LDA on r2SCAN+rVV10 geometries predicts that brookite TiO2(111) (Pbca, free-standing slab, 4 cation layers) (indexed on a 9.2 × 5.4 × 5.1 Å cell, with 4 HF taken up on each face per 74 Å² cell) (remark: not checked against measurements; these methods wrongly put other TiO2 phases below rutile) has a 0 K formation energy E_f relative to bulk rutile (P42/mnm) and HF(g) of -156.3 meV per cation and a bulk energy difference ΔE (parent crystal minus P42/mnm rutile) of -31.7 meV per cation.